| compound | symmetry | theory | Δn | RI |
|---|---|---|---|---|
| Hf₂ZrO₆ | No. 29 | r²SCAN, of the electrons alone, at long wavelengths | 0.057 | 2.194 |